{"formula": "the gas-phase reaction TaF5(AsH3) → TaF5 + AsH3", "xc": "a collision-limit estimate on ωB97M(2)//PBE0-D3(BJ)", "remark": "not checked against measurements", "log₁₀ of the upper-bound high-pressure-limit rate coefficient in s⁻¹ at 200 °C": 11.7, "log₁₀ of the upper-bound high-pressure-limit rate coefficient in s⁻¹ at 300 °C": 12.6}